Computed values

When the (100) face of Al₂BAs₃ in Imm2, No. 44 (11.2 Å thin film) is calculated with DFT (LDA), the surface energy σ is 0.88 J/m2.

When the (101̄1) face of Mg-Rh-Bi compound MgRh₂Bi₄ in R3̄m, No. 166 (7.7 Å thin film) is calculated with HISS (remark: doubtful: it includes the strain energy of another functional's geometry), the surface energy σ is 0.72 J/m2.